{"formula": "S-adsorbed Cu(100) (θ = 1.0 S/nm², initially adsorbate-free surface)", "case": "1.01 nm² cell", "xc": "r²SCAN+rVV10", "remark": "from a provisional projection", "ICOHP_avg,before of retained Cu–Cu back bonds for surface Cu that ends up bonded to 1 added S [eV]": -0.91, "back-bond strength as mean ICOHP after modification, intact Cu–Cu bonds of surface Cu bonded to 1 added S [eV]": -0.81}
{"formula": "GaN", "sg": "P6₃mc, no. 186", "case": "ordered alloy with germanium at a site fraction x = 1/8 on the gallium sublattice, wurtzite structure, neutral Ga7GeN8 cell of symmetry P3m1, in tension along [0001], other stresses relaxed", "xc": "r²SCAN", "remark": "run without spin, though a magnetic state lies lower at the highest stress", "true stress σ at a tensile strain of 11.9% [GPa]": 26.3, "true stress σ at a tensile strain of 12.5% [GPa]": 26.5, "true stress σ at a tensile strain of 13.1% [GPa]": 26.7, "true stress σ at a tensile strain of 13.8% [GPa]": 26.8, "true stress σ at a tensile strain of 14.4% [GPa]": 26.8, "true stress σ at a tensile strain of 15% [GPa]": 25.6}
{"formula": "a Si vacancy near the interface of Si2N2O on Si(001)", "case": "3.5 Å into the Si from interface 2, at a site bonded to 4 Si, Fermi level at the VBM of Si, against Si", "xc": "HISS", "remark": "one site in one model; includes a wider rearrangement of the stack; its rebonding leaves an atom further out short of a bond; not checked against measurements", "formation energy, charge state +2 [eV]": 2.33, "formation energy, charge state +1 [eV]": 2.12}
{"formula": "Hf₀.₅Zr₀.₅O₂ (polar orthorhombic, No. 29) doped with Al and Ta on 6.25% and 6.25% of the cation sites respectively", "case": "clamped to the polar phase's (001) plane at +2% biaxial strain, in its own lowest orientation, one quasi-random Hf14Zr14Al2Ta2O64 cell", "xc": "r²SCAN+rVV10", "remark": "not checked against measurements", "energy difference with respect to the film in the monoclinic phase [meV per formula unit]": 52.6}
{"formula": "reaction ScI* + H* → Sc* + HI* on Sc/Si-terminated ScSi(010) (axes c < a < b)", "xc": "r²SCAN+rVV10//rev-vdW-DF2", "remark": "this method puts whole depositions too far uphill", "ΔEr (each adsorbed species calculated separately) [eV]": 3.17}
{"formula": "Si₃₆O₇₅H₆ model of amorphous SiO₂ with a 1:6 OH-to-Si ratio", "case": "reaction Si-OH + HBr → Si-Br + H2O of one molecule with one Si-OH bond, at one 1.61 Å bond picked as typical, with the attacked Si bonded to 4 O, and the leaving O to 1 H and 1 Si at an angle of 121° to the bond", "xc": "PBE0-D3(BJ) on r²SCAN+rVV10 geometries", "remark": "barely checked against measurements; the glass is a bond-switching model; probably about 0.2 eV too low, to judge by coupled cluster on molecules; the highest of 2 saddles; a higher saddle may lie on the way", "reaction barrier measured from the molecule's most stable state beside the bond [eV]": 1.39}
{"formula": "aqueous equilibrium [Ce(H2O)9]⁴⁺ + C10H12N2O8⁴⁻ ⇌ [Ce(C10H12N2O8)(H2O)2] + 7 H2O", "case": "ligand, in any protonation state: ethylenediaminetetraacetate", "xc": "ωB97M-V/SMD//B3LYP-D4 with no outer waters", "remark": "this method missed its lab check; the method's mean absolute error on like measurements is 9.3 log units", "log10 of the complex formation constant at 25 °C": 72.7, "standard-state reaction Gibbs free energy (25 °C) [kJ/mol]": -414.8}
{"formula": "Nb", "sg": "Im-3m", "case": "interstitial C at the 1/2⟨111⟩ screw dislocation, Burgers vector 1/2⟨111⟩, line along ⟨111⟩, one defect per 8.5 Å of line", "xc": "RPBE on PBEsol geometries", "remark": "the same calculation in r2SCAN missed its lab check in other metals", "binding energy to the dislocation (positive = attractive) [eV]": 0.22}
{"formula": "oxygen vacancy in amorphous indium–zinc oxide (In:Zn atomic ratio 1:3)", "case": "153-atom sample no. 1, Fermi level at the conduction band minimum, against ½O2", "xc": "HSE06 (relaxed in HSE06)", "remark": "a learned potential made the glass; not checked against measurements", "minimum formation energy among the sites for charge +2 [eV]": 1.59}
{"formula": "hexagonal Ru", "sg": "P6₃/mmc, no. 194", "case": "complex of two silicon atoms replacing two ruthenium atoms, 96-site supercell, 2.84 Å apart, on lattice sites 2.65 Å apart, sharing 4 host neighbours", "xc": "r²SCAN", "excess relaxation volume of the pair over the two separated defects combined [Å3]": 0.0, "maximum host-atom displacement [angstrom]": 0.05, "Si Bader charge [e]": 0.34, "closest Si-Ru contact [angstrom]": 2.58, "off-centre shift of silicon relative to its lattice site [angstrom]": 0.10}
{"formula": "O vacancy with added F near the interface of SiO₂ on Si₀.₇₅Ge₀.₂₅(001) strained to Si", "case": "5.6 Å into the amorphous SiO2 from interface 1", "xc": "TASK", "remark": "one site in one model; shallow levels aren't counted", "thermodynamically stable charge state for EF at the Si₀.₇₅Ge₀.₂₅ valence band maximum [e]": 1, "stable charge state at the CBM of Si₀.₇₅Ge₀.₂₅ [e]": -1}
{"formula": "zinc-blende GaAs", "sg": "F4̄3m, no. 216", "case": "(S_{As}–N_{As}) defect complex, charge +1, atom: N with 4 Ga at 2.03 to 2.10 Å, part of the defect", "xc": "HSE06 ΔSCF on r²SCAN geometries", "remark": "such values missed their lab check; one k-point can split like atoms by about 0.3 eV", "N 1s core-level shift with respect to N_As in the 0 charge state [eV]": 0.30}